{"formula": "scheelite-type YVO4", "sg": "I41/a", "case": "Pb substituting for Y, 1 in 8", "xc": "AM05", "remark": "doubtful: it includes the strain energy of another functional's geometry", "substitution energy E_sub [eV]": 7.72}
{"formula": "LaAg2Al2", "sg": "P4/nmm", "xc": "PET-MAD-S 1.6 (machine-learned potential)", "remark": "without LO-TO splitting", "maximum zone-center phonon frequency (no LO-TO splitting) [cm^-1]": 274}
{"formula": "La2Pt8P", "sg": "No. 8", "xc": "r²SCAN+SOC", "density of states within about 0.4 eV of the Fermi energy [states/eV per atom]": 0.438}
{"formula": "tin(II) monofluorophosphate (SnPO3F)", "sg": "No. 14", "case": "freestanding sheet, number of layers: 1", "xc": "r²SCAN+rVV10", "formation energy [eV per atom]": -2.23}
{"formula": "YSc4AlN6", "sg": "No. 47", "case": "In_Sc (site 1 of 2), on 1 of 8 sublattice sites", "xc": "PET-OMat-S (machine-learned potential)", "substitution energy E_sub [eV]": 4.45}
{"formula": "TiV2Ru", "sg": "No. 216", "xc": "DFT (r2SCAN)", "V/N [A^3/atom]": 13.8}
{"formula": "ZrTi2GeO8", "sg": "No. 35", "case": "(100)-oriented surface, 9.7-Å-thick slab", "xc": "r²SCAN+rVV10", "surface energy per unit area [J m⁻²]": 1.20}
{"formula": "LaHg2Tl", "sg": "Fm-3m", "case": "neutral Tl vacancy, 32-atom cell, from the pure elements", "xc": "PBEsol+D3(BJ)", "remark": "doubtful: it includes the strain energy of another functional's geometry", "ΔEf [eV]": 1.57}
{"formula": "Co3PdNi", "sg": "R3m", "case": "(11-20) surface, 8.9 Å film", "xc": "PET-OMat-S (machine-learned potential)", "surface energy per unit area [J m⁻²]": 1.97}
{"formula": "Sc2TeSe", "sg": "R3m", "xc": "r²SCAN+SOC", "remark": "doubtful: it includes the strain energy of another functional's geometry", "formation energy [eV per atom]": -1.58}
{"formula": "Ti5Mn4Fe", "sg": "No. 123", "case": "(101)-oriented surface, 5.8-Å-thick slab", "xc": "DFT (r2SCAN)", "remark": "doubtful", "net magnetization [μB per atom]": 0.74}
{"formula": "Ca4Mg5Sc", "sg": "P4/mmm", "xc": "mBEEF", "density of states within about 0.2 eV of the Fermi energy [states/eV per atom]": 0.842}